Computed values

According to r2SCAN+U, FeGaSbO6 [C2/c] has an electron DOS effective mass of 1.7 m_e, a CB effective density of states at 300 K of 5.5e+19 per cm³, a spacing of the two lowest conduction bands in the spin channel of the CBM of 0.04 eV, an energy offset to the CBM of the other spin channel of 1.96 eV, an effective hole mass of 2.3 m_e and a hole density-of-states effective mass of 2.5 m_e.
According to r2SCAN+rVV10, CsMnCmSe3 [Cmcm] has an electron DOS effective mass of 4.9 m_e, a CB effective density of states at 300 K of 2.7e+20 per cm³, a spacing of the two lowest conduction bands in the spin channel of the CBM of 0.01 eV, an effective hole mass of 3.6 m_e, a hole density-of-states effective mass of 5.4 m_e and a VB effective density of states at 300 K of 3.1e+20 per cm³.
According to r2SCAN+U, Li3NiCo2O6 [C2/m] has an electron DOS effective mass of 3.5 m_e, a CB effective density of states at 300 K of 1.7e+20 per cm³, a spacing of the two lowest conduction bands in the spin channel of the CBM of 2.52 eV, an energy offset to the CBM of the other spin channel of 1.82 eV, an effective hole mass of 3.1 m_e and a hole density-of-states effective mass of 3.4 m_e.
According to r2SCAN+U, LiNi2P3O10 [P2_1/m] has an electron DOS effective mass of 34 m_e, a CB effective density of states at 300 K of 4.9e+21 per cm³, a spacing of the two lowest conduction bands in the spin channel of the CBM of 0.01 eV, an effective hole mass of 4.3 m_e, a hole density-of-states effective mass of 4.4 m_e and a VB effective density of states at 300 K of 2.3e+20 per cm³.
At the r2SCAN+rVV10 level, K5PPo [P4/mmm] shows an electron DOS effective mass of 0.20 m_e, a CB effective density of states at 300 K of 2.2e+18 per cm³, an energy offset of the second conduction band from the first of 0.93 eV, an effective hole mass of 2.7 m_e, a hole density-of-states effective mass of 11 m_e and a VB effective density of states at 300 K of 9.5e+20 per cm³.
At the DFT-r2SCAN level, Ba2BiVO6 [Cmc2_1] shows an electron DOS effective mass of 2.5 m_e, a CB effective density of states at 300 K of 1e+20 per cm³, an energy offset of the second conduction band from the first of 0.15 eV, an effective hole mass of 5.0 m_e, a hole density-of-states effective mass of 6.9 m_e and a VB effective density of states at 300 K of 4.5e+20 per cm³.
At the r2SCAN+rVV10 level, Cs4Cu6S5 [P31m] shows an electron DOS effective mass of 1.4 m_e, a CB effective density of states at 300 K of 4.2e+19 per cm³, an energy offset of the second conduction band from the first of 0.12 eV, an effective hole mass of 3.2 m_e, a hole density-of-states effective mass of 4.8 m_e and a VB effective density of states at 300 K of 2.6e+20 per cm³.
At the DFT-r2SCAN level, NaH2F3 [Pnma] shows an electron DOS effective mass of 0.62 m_e, a CB effective density of states at 300 K of 1.2e+19 per cm³, an energy offset of the second conduction band from the first of 1.32 eV, an effective hole mass of 11 m_e, a hole density-of-states effective mass of 17 m_e and a VB effective density of states at 300 K of 1.7e+21 per cm³.